First-principles data

## tetragonal ZrO2 in P42/nmc with Y at 6.25% and Ti at 3.12% of the cation sites and O vacancies at 1.56% of the O sites for charge neutrality, fully relaxed, single Zr29Y2TiO63 SQS
r2SCAN+rVV10 results
remark: this method missed its lab check
energy relative to the polar Pca21 phase: -15.3 meV per formula unit

## hydroxylated monoclinic HfO2(-111) surface (2.3 terminal OH/nm², 2.3 bridging OH/nm²), N atom (in C9H17HfN2; bonded to 2 C and Hf, and to Hf of the surface; one of 2 alike) of the adsorbed product of the step O-H* + HfCp(NMe2)3 → O-Hf(C5H5)(NMe2)2* + HNMe2, adsorbed at an areal density of 0.76/nm²
PBEsol ΔSCF on r2SCAN+rVV10 geometries results
remark: not checked against measurements; the product may have lower forms
core-level N 1s binding-energy shift (relative to N bonded to 2 C and Hf in gaseous HfCp(NMe2)3): 0.03 eV

## Ruddlesden-Popper Sr2TiO4 supercell (4 f.u.) containing 1 La and 1 Na on the Sr sublattice, lowest arrangement found, stress-free, space group Cm, the ideal Ruddlesden-Popper cell's axes a ≤ b, single domain at 0 K and fixed strain
r2SCAN+rVV10 with PBEsol's Born charges and ε∞ results
remark: this method missed its lab check; a very soft mode makes the permittivity uncertain along one axis; the cell is polar, so this may be a frozen ferroelectric's response
mean static permittivity: 62.9
static permittivity along a: 90.2
static permittivity along b: 79.1
static permittivity along c: 19.4

## gas-phase reaction Pb(NEt2)2 → PbH(NEt2) + EtN=CHMe
transition-state theory on CCSD(T)//PBE0-D3(BJ) results
remark: not checked against measurements
log10 of the high-pressure rate constant in s⁻¹ (200 °C): 0.4
log10 of the high-pressure rate constant in s⁻¹ (300 °C): 2.7
log10 of the high-pressure rate constant in s⁻¹ (400 °C): 4.3

## monoclinic gallium oxide, titanium-for-gallium substitution, Ga_oct site, defect charge +1
HSE06 hybrid DFT results
distance from Ti to O (the 2 nearest O): 1.87 Å
stretching force constant between Ti and O (the 2 nearest O): 10.1 eV/Å²
distance from Ti to O (the 3rd nearest O): 1.92 Å
stretching force constant between Ti and O (the 3rd nearest O): 6.6 eV/Å²
distance from Ti to O (the 4th nearest O): 2.01 Å
stretching force constant between Ti and O (the 4th nearest O): 3.6 eV/Å²

## splitting of the Ge–H bond in Ge(GeH3)3–H (a cluster mimicking Ge) on reaction with HF under aqueous conditions, 1 M etchant, +3 explicit H2O, direct reaction, no adduct formed
B3LYP-D4/C-PCM results
remark: this method missed its lab check; ωB97M-V's barriers for Ge and SiGe are far above those from measured etch rates
Gibbs energy rise at 25 °C (between the two points that set ωB97M-V's barrier): 146.6 kJ/mol

## oxidative addition reaction CuCl + CH3CH2I → Cu(C2H5)ClI in the gas phase
r2SCAN-D4//ωB97X-D3(BJ) results
remark: the same calculation in ωB97M-V missed its lab check on activation energies; a lower saddle may exist; backside and radical paths weren't searched
activation enthalpy at 298 K (from separated reactants, triplet path): 105.4 kJ/mol

## the aqueous cleavage of the Si-Si bond of Si(OH)3-SiH3 (a cluster model of silicon) by HF, no further explicit waters, etchant at 1 mol/L, direct path with no adduct
ωB97M-V/SMD//B3LYP-D4 results
remark: this method missed its lab check
Gibbs energy barrier at 25 °C (largest rise from the reactants or any minimum reached first): 163.3 kJ/mol
log10 of the Eyring rate per bond in s⁻¹ (25 °C, 1 mol/L of etchant): -15.8
log10 of the second-order Eyring rate constant per bond in L mol⁻¹ s⁻¹ (25 °C, dilute limit): -15.8